ScPtPdIn (space group F-43m, No. 216) (-1.2% isotropic strain within the (111) plane) was studied in r2SCAN+SOC, where its theoretical band gap equals 0.00 eV.
β-Sn (space group I41/amd, No. 141) (uniaxial [100] strain of +1.5%) was studied in r2SCAN+rVV10, where its theoretical band gap equals 0.00 eV. Experiment gives unstrained Sn (I41/amd) a band gap of 0 eV (a metal, no gap).